With DFT (LDA), we obtain for Na$_2$LiNiH$_6$ (space group Fm$\bar{3}$m) a volume of 8.4 Å³ per atom.
Calculations on Rb2KAs (space group P63/mmc) (+0.5% biaxial strain in the (0001) plane) with DFT-PBEsol yield a volume of 40.0 Å³ per atom.